Simulation summary

crystal	symmetry	system	theory	average lateral strain [%]
CdZnO2	R3m	uniaxial strain ∥ [0001]: +1%	PBE	-0.365